r²SCAN on r²SCAN+rVV10 geometries gives intact adsorbed HfCl4 on pristine CoSi₂(111) terminated by a complete Si–Co–Si triple layer (adsorbate coverage of 0.91 per nm²) (remark: at best metastable, as a reacted form is lower) a work function after adsorption of 5.44 eV.
r²SCAN on r²SCAN+rVV10 geometries gives the adsorbed product of the step TaCl5 → TaCl4* + Cl* on bare Ir(111) (coverage 0.98 per nm²) (remark: the product may have lower forms) a work function after adsorption of 5.19 eV.
r²SCAN on r²SCAN+rVV10 geometries gives reacted MoO2Cl2 (split into Cl2MoO (on Al and Ru) and O (on Al and Ru)) on clean (110) surface of RuAl (adsorbate coverage of 1.00 per nm²) (remark: other products may be lower) a work function after adsorption of 5.18 eV.
r²SCAN on r²SCAN+rVV10 geometries gives intact adsorbed iPrOH on clean (100) surface of TiN (adsorbate coverage of 0.86 per nm²) a work function after adsorption of 2.29 eV.
r²SCAN on r²SCAN+rVV10 geometries gives intact adsorbed H2O2 on clean NiSi(010) surface (indexed in Pnma with b as the shortest axis) (adsorbate coverage of 0.89 per nm²) (remark: the thin slab distorts; the surface is metastable, as it has a lower form; at best metastable, as a reacted form is lower) a work function after adsorption of 4.82 eV.
r²SCAN on r²SCAN+rVV10 geometries predicts that reacted SiI4 (split into Si (on Ru) and 4 × I (on Ru)) on bare Ru(0001) (coverage 0.99 per nm²) (remark: other products may be lower) has a work function after adsorption of 4.25 eV.
r²SCAN on r²SCAN+rVV10 geometries predicts that reacted O3 (split into 3 × O (on Co)) on bare Co(0001) (coverage 1.19 per nm²) (remark: other products may be lower) has a work function after adsorption of 5.45 eV.
r²SCAN on r²SCAN+rVV10 geometries gives reacted hexafluorobutadiene (split into 2 × F (on Al) and C4F4 (on Al and Ni)) on bare NiAl(110) (coverage 1.08 per nm²) (remark: other products may be lower) a work function after adsorption of 5.38 eV.